crystal, space group, functional, result
tetragonal MnRhAl2, P4/mmm, "r2SCAN+DMFT at 600 K with a fixed double counting, paramagnetic, from the conductivity under 0.5 eV", DMFT plasma frequency from the optical conductivity below 0.5 eV 3.62 eV
monoclinic Sr3MoO6, P21/c, HSE06, calculated E_gap 3.78 eV